Calculated properties

crystal	symmetry	case	functional	result
(010) AlGaAs$_2$ surface	Cm, monoclinic	9.9 Å thick film	HSE06@PBE	IP 5.66 eV
HfTiSe4	C2/m	sheet, 3 layers	r2SCAN+D3(BJ)	mean nearest-neighbour (NN) spacing 2.583 Å; out-of-plane distance between the outermost atoms 15.39 Å; mean layer spacing 6.131 Å